[DFT (PBEsol)] β-Si₃N₄(0001) surface terminated with 6.0 NH₂ and 6.0 NH per nm², band of the symmetric N-H stretch of NH2 bonded to Si (one mode per cell) at the reacting site before the step N-H* + N-HfCl3* → (N)2HfCl2* + HCl (earlier: HfCl4 binds at N-H and loses Cl as HCl), 1.5 nm² cell (remark: not checked against measurements; rough, from few k-points): in-plane IR intensity per cell (x + y) = 5.5 km/mol
[rev-vdW-DF2] clean Si0.25Ge0.75(001)-2×1, band of the rock of PH2 bonded to Si (one mode per cell) at the reacting site after the step PH3(g) → PH2* + H* (at the two atoms of one dimer (bare Si and bare Si)), 2.5 nm² cell (remark: not checked against measurements; the product may have lower forms): IR intensity per cell with the field normal to the surface = 1.6 km/mol
[r²SCAN+rVV10] (0001)-oriented α-Al₂O₃ with a hydroxylated surface (15.3 bridging OH sites/nm²), band of the Al-O stretch of OH bonded to two Al and Hf (mixed with the Hf-O stretch of OH bonded to Hf; one mode per cell) at the reacting site after the step O-HfCl3* + H2O → O-HfCl2(OH)* + HCl (earlier: HfCl4 binds at O-H and loses Cl as HCl), 1.4 nm² cell (remark: not checked against measurements; the product may have lower forms; less sure, as it couples to atoms that were held): IR intensity per cell with the field normal to the surface = 0.1 km/mol
[DFT (PBEsol)] Si(110) slab with H atoms on the remaining surface sites, band of the Ge-H stretch of GeH bonded to Ge and two Si (one mode per cell) at the reacting site before the step CH3* + H* → CH4(g) (at two bonded surface atoms (Ge-CH3 and Ge-H)), 1.3 nm² cell (remark: not checked against measurements; rough, from few k-points): in-plane IR intensity per cell (x + y) = 150 km/mol
[DFT (PBEsol)] amorphous InGaZnO₄ slab bearing 6.9 OH per square nanometer of surface, band of the bend of OH bonded to two Zn (one mode per cell) at the reacting site after the step O-H* + O-SiH3* → (O)2SiH2* + H2 (earlier: SiH3(NiPr2) binds at O-H and loses NiPr2 as HNiPr2), 1.2 nm² cell (remark: not checked against measurements; one small patch, and a learned potential made the glass; the product may have lower forms; rough, from few k-points): in-plane IR intensity per cell (x + y) = 210 km/mol
[rev-vdW-DF2] bare Rh(111), band of the Mo-Cl stretch of Cl bonded to Mo (one mode per cell) at the reacting site before the step MoO2Cl* → MoO2* + Cl* (earlier: MoO2Cl2 dissociates at its bond to Cl), 1.0 nm² cell (remark: not checked against measurements): IR intensity per cell with the field normal to the surface = 34 km/mol
[rev-vdW-DF2] TiN(111) terminated by a full O layer in the next N positions, with H bound to one O in three, band of the rock of CH3 bonded to Si (the highest in wavenumber of 3 such; 3 modes per cell) at the reacting site after the step O-H* + SiMe3(NMe2) → O-SiMe3* + HNMe2, 0.9 nm² cell (remark: not checked against measurements; an idealized termination; the product may have lower forms): IR intensity per cell with the field normal to the surface = 75 km/mol
[r²SCAN+rVV10] alpha-cristobalite SiO₂ (101) surface carrying 4.9 × 10¹⁴ single silanols/cm², band of the Si-O stretch of OH bonded to Si (one mode per cell) at the reacting site after the step O-Hf(C5H5)(NMe2)(OH)* + H2O → O-Hf(C5H5)(OH)2* + HNMe2 (earlier: HfCp(NMe2)3 binds at O-H and loses NMe2 as HNMe2, then H2O replaces the grafted group's NMe2 with OH, releasing HNMe2), 1.6 nm² cell (remark: not checked against measurements; the product may have lower forms): IR intensity per cell with the field normal to the surface = 58 km/mol